{"formula": "NbZnLaCaO6", "sg": "P1", "xc": "DFT (PBEsol)", "remark": "without LO-TO splitting", "highest zone-center phonon frequency [cm⁻¹]": 755}
{"formula": "MoY6O12", "sg": "R-3", "case": "+4.5% shear strain between [11-20] and [1-100]", "xc": "DFT (r2SCAN)", "energy relative to the unstrained cell [meV/atom]": 5.218, "shear stress [GPa]": 2.765}